{"formula": "NEt3 adsorbed on amorphous SiO2 with 4.1 OH per nm²", "case": "coverage 0.69 per nm², intact", "xc": "ωB97M-V//r²SCAN+rVV10", "remark": "the same calculation in r2SCAN+rVV10 missed its lab check; one small patch, and a learned potential made the glass; the surface is metastable, as it has a lower form; at best metastable, as a reacted form is lower in r2SCAN+rVV10", "E_slab+ads − E_slab − E_ads,free [eV]": -0.98}